Computed values

ZrNbPd12Sb2 (space group I4/mmm, No. 139), +1.6% uniaxial strain along [100] by PET-OMat-S (machine-learned potential) → E_strained − E_unstrained 1.169 meV per atom, tension-positive uniaxial stress 1.425 GPa
B2SbAs (space group Cm, No. 8), +3% uniaxial strain along [100], other dimensions held by DFT-r2SCAN (remark: doubtful: two programs disagree under PBEsol) → E_strained − E_unstrained 11.54 meV per atom
Fe2Co3 (space group P3m1, No. 156), -1% uniaxial strain along [0001] by CHGNet 0.3.0 (machine-learned potential) → E_strained − E_unstrained 0.353 meV per atom, tension-positive uniaxial stress -1.071 GPa
Cs3NbO4 (space group Imm2), -0.75% biaxial strain in the (001) plane by DFT-PBEsol → E_strained − E_unstrained 0.523 meV per atom, mean biaxial stress (tension positive) -0.349 GPa
BC8 silicon, +2.4% uniaxial strain along [001] by WC → E_strained − E_unstrained 5.204 meV per atom, tension-positive uniaxial stress 3.822 GPa
Pb3Hg2S2Te3 (space group Cm), -1.6% uniaxial strain along [010] by DFT-PBEsol → E_strained − E_unstrained 0.984 meV per atom, tension-positive uniaxial stress -0.665 GPa
Nb15Co (space group Cmmm, No. 65), +0.8% uniaxial strain along [010] by GFN1-xTB (tight binding) → E_strained − E_unstrained 0.554 meV per atom, tension-positive uniaxial stress 0.863 GPa
Zr3Ni4Ge4 (space group Immm, No. 71), +4.5% shear strain between [100] and [010] by PET-OMat-S (machine-learned potential) → E_strained − E_unstrained 9.516 meV per atom, shear stress component 4.451 GPa
TiCo2Al2 (space group R3m, No. 160), -1% uniaxial strain along [0001] by EAM (force field) (remark: doubtful: it relaxed to a cell whose proportions differ from the given one's by over 8%) → E_strained − E_unstrained 0.704 meV per atom, tension-positive uniaxial stress -1.529 GPa
UPt2In (space group I4/mmm), +2% biaxial strain in the (001) plane by MACE-MPA-0 (machine-learned potential) → E_strained − E_unstrained 8.165 meV per atom, mean biaxial stress (tension positive) 3.211 GPa
Sc4Mn2Fe2Si3Ge (space group Pm), -1.5% biaxial strain in the (010) plane by MACE-MPA-0 (machine-learned potential) (remark: doubtful: it relaxed to a cell whose proportions differ from the given one's by over 8%) → E_strained − E_unstrained 2.446 meV per atom, mean biaxial stress (tension positive) -1.775 GPa
PbCdSnTe3 (space group P3m1, No. 156), +1.2% biaxial strain in the (0001) plane by DFT-r2SCAN → E_strained − E_unstrained 1.815 meV per atom, mean biaxial stress (tension positive) 0.770 GPa
TcCuF6 (space group R-3), -0.75% biaxial strain in the (0001) plane by DFT-r2SCAN → E_strained − E_unstrained 0.437 meV per atom, mean biaxial stress (tension positive) -0.422 GPa
Ti3Co5 (space group Cmmm), +0.5% uniaxial strain along [001] by MACE-MPA-0 (machine-learned potential) → E_strained − E_unstrained 0.165 meV per atom, tension-positive uniaxial stress 0.861 GPa
zinc metagermanate ilmenite, -0.75% biaxial strain in the (11-20) plane by rigid-ion Morse (force field) → E_strained − E_unstrained 1.290 meV per atom, mean biaxial stress (tension positive) -2.856 GPa
MgAu2Ga (space group Fm-3m, No. 225), +1.6% biaxial strain in the (001) plane by DFT-PBEsol (remark: doubtful: the k-mesh, or the interpolation on it, may be too coarse) → E_strained − E_unstrained -0.514 meV per atom, mean biaxial stress (tension positive) -0.026 GPa
AgCdGaTe2Se (space group Cc, No. 9), -1.5% biaxial strain in the (100) plane by DFT-r2SCAN → E_strained − E_unstrained 3.682 meV per atom, mean biaxial stress (tension positive) -1.244 GPa
silver(II) hexafluoroantimonate (AgSb2F12) (space group P-1, No. 2), +0.8% biaxial strain in the (001) plane by rVV10 → E_strained − E_unstrained 0.140 meV per atom, mean biaxial stress (tension positive) 0.251 GPa
MgHCl (space group P63/mmc, No. 194), +0.75% biaxial strain in the (11-20) plane by PET-OMat-S (machine-learned potential) → E_strained − E_unstrained 0.319 meV per atom, mean biaxial stress (tension positive) 0.352 GPa
BaCaTi2O6 (space group Pmm2), -2.4% biaxial strain in the (100) plane by DFT-r2SCAN → E_strained − E_unstrained 11.44 meV per atom, mean biaxial stress (tension positive) -6.800 GPa
Sr4ZnCdSi4O2S12 (space group P-4), +3% uniaxial strain along [100] by MACE-MPA-0 (machine-learned potential) → E_strained − E_unstrained 3.586 meV per atom, tension-positive uniaxial stress 1.624 GPa
rock salt thallium chloride, +1% biaxial strain in the (110) plane by PET-OMat-S (machine-learned potential) → E_strained − E_unstrained 0.606 meV per atom, mean biaxial stress (tension positive) 0.270 GPa
ordered Cs0.5Rb0.25K0.25CdP (space group C2/m, No. 12), +2% biaxial strain in the (010) plane, other dimensions held by PET-OMat-S (machine-learned potential) → E_strained − E_unstrained 4.612 meV per atom, mean biaxial stress (tension positive) 1.105 GPa
B8 barium oxide, -1% biaxial strain in the (10-10) plane by DFT-r2SCAN → E_strained − E_unstrained 1.966 meV per atom, mean biaxial stress (tension positive) -1.366 GPa